DFT results

Calculations on the (221) surface of Al2TaTi (P4/mmm) with r2SCAN meta-GGA yield a γ_surf of 2.22 J m-2.
Calculations on AlInNaKF6 (F-43m) with HSE06 hybrid DFT yield a calculated energy gap of 5.18 eV.
Calculations on Tc36C17O (P-6m2) (spin-unpolarized) with r2SCAN meta-GGA yield a volume per atom of 11.3 Å³ per atom.
Calculations on Co3CaAs8O16 (P-4n2) with r2SCAN+U yield a formation energy of -1.50 eV atom⁻¹.
Calculations on Fe2O13N4 (C2/c) with r2SCAN+U+rVV10 yield a shear modulus of elasticity of 12 GPa and a Young's modulus of 29 GPa.
With r2SCAN+rVV10, we obtain for Sn3O4F4 (C2/c) a formation energy of -2.25 eV atom⁻¹.
Calculations on Sm2MgGe2 (Cmmm) with r2SCAN meta-GGA yield a density ρ of 6.61 g/cc, an energy above the convex hull of competing phases of 48 meV atom⁻¹ and a density of states at the Fermi level of 0.49 per eV per atom.
Calculations on PdNiCa2Ge2 (P-4m2) with r2SCAN meta-GGA yield a density ρ of 5.35 g/cc, an energy above the convex hull of competing phases of 97 meV atom⁻¹, an energy of cohesion of 4.07 eV atom⁻¹ and a density of states at the Fermi level of 0.67 per eV per atom.
Calculations on LiYAu4 (F-43m) with DFT-LDA yield a shear modulus of elasticity of 42 GPa and a Young's modulus of 114 GPa.
With r2SCAN meta-GGA, we obtain for V16Ta5S40 (P2/m) a density ρ of 4.31 g/cc, an energy above the convex hull of competing phases of 13 meV atom⁻¹, an energy of cohesion of 4.93 eV atom⁻¹ and a density of states at the Fermi level of 0.20 per eV per atom.
Calculations on PdGe23N32 (R-3m) with r2SCANh yield a formation energy of -0.03 eV atom⁻¹.
Calculations on Ti3Pd2C2 (R-3m) with r2SCAN meta-GGA yield a calculated energy gap of 0.00 eV.
Calculations on AlPd7Ca2 (P4/mmm) with r2SCAN meta-GGA yield a formation energy of -0.65 eV atom⁻¹.
With GGA-PBEsol, we obtain for CsSc2PaS4 (R-3m) a formation energy of -1.79 eV atom⁻¹.
Calculations on Nb6Sc5MgO24 (P-1) with r2SCAN meta-GGA yield a formation energy of -3.23 eV atom⁻¹.
With r2SCAN+U+rVV10, we obtain for the (001) surface of CuSeO4 (P-1) a γ_surf of 0.25 J m-2.
With r2SCAN+U ΔSCF, scaled to measurement, we obtain for Mg2CaLi2ON2 (R-3m) an estimated lowest 4f→5d absorption energy of Ce³⁺ of 1.74 eV.
With r2SCAN+rVV10, we obtain for Zr5N6F2 (R-3m) a volume per atom of 12.0 Å³ per atom.
With r2SCAN+rVV10, we obtain for Cu2SrO2 (I41/amd) a formation energy of -1.55 eV atom⁻¹.
With RPBE, we obtain for the (010) surface of In3La7O2 (Cmmm) (remark: on (010), next to La, at a higher saddle than the lowest, with the bond at 1.25 Å) a transition-state energy E_TS for dissociative adsorption of N2 with the RPBE functional of 0.49 eV.
Calculations on Zr4BN (P-4m2) with r2SCAN meta-GGA yield a volume per atom of 17.6 Å³ per atom.
With r2SCAN meta-GGA, we obtain for the (010) surface of Pd2NiTe2 (Ibam) (spin-unpolarized) a γ_surf of 0.19 J m-2.
Calculations on MoTiC2 (P63/mmc) with r2SCAN meta-GGA yield a volume per atom of 10.1 Å³ per atom.
With PBE0, we obtain for Hf7CuSr16O32 (P2/m) a calculated energy gap of 1.67 eV.